DFT results

Task: estimate the r2SCAN result for a dilute Y dopant in L21 AlMnCu2 (remark: it replaces Mn; with a chemical potential of -0.19 eV for the replaced atom).
Answer: ΔH_sol (elemental solute reference) 0.53 eV

Task: estimate the r2SCAN result for the (001) surface of Sn5O2(PO4)2 (space group P-1) (ending in O over O and P).
Answer: outward shift δz of outer O atoms with respect to mid-slab -0.48 Å

Task: estimate the r2SCAN result for a dilute Pt solute in eta2-CuAl (space group C2/m) (remark: it replaces Cu; with a chemical potential of -0.32 eV for the replaced atom).
Answer: ΔH_sol (elemental solute reference) -2.20 eV

Task: estimate the r2SCAN result for the Y11Gd5O24 (001) surface (space group P1, no. 1) (YO2 termination above Y2O2, from the bulk band edges).
Answer: electron affinity 0.8 eV